DFT results

fluorinated anatase TiO2(101), with 5.2 terminal F and 5.2 bridging F per nm², recoil ejection of O from the surface, single trajectory, O bonded to 3 Ti atoms of the slab and 1.99 Å lower than the highest atom, given 11.64 eV of kinetic energy along the outward normal, 1.16 nm² supercell, T = 0 K | r2SCAN molecular dynamics | force pulling the O atom back toward the surface at 4.6 fs 3.36 eV/Å | force pulling the O atom back toward the surface at 9.59 fs 6.76 eV/Å | force pulling the O atom back toward the surface at 14.62 fs 7.89 eV/Å | force pulling the O atom back toward the surface at 22.68 fs 2.57 eV/Å | force pulling the O atom back toward the surface at 32.88 fs 1.90 eV/Å | force pulling the O atom back toward the surface at 43.87 fs 1.32 eV/Å
initially bare cubic TaN(100), then modified (added O: 1.3 per nm²), recoil ejection of O from the surface, individual trajectory of oxygen recoiling perpendicularly outward from the very top of the slab, initial kinetic energy 9.124 eV, 1 O–Ta bond to the surface, 0 K, 0.77 nm² cell | r2SCAN molecular dynamics | force pulling the O atom back toward the surface at 5.49 fs 7.57 eV/Å | force pulling the O atom back toward the surface at 12.89 fs 3.78 eV/Å | force pulling the O atom back toward the surface at 23.46 fs 1.74 eV/Å | force pulling the O atom back toward the surface at 35.08 fs 0.84 eV/Å | force pulling the O atom back toward the surface at 51.68 fs 0.56 eV/Å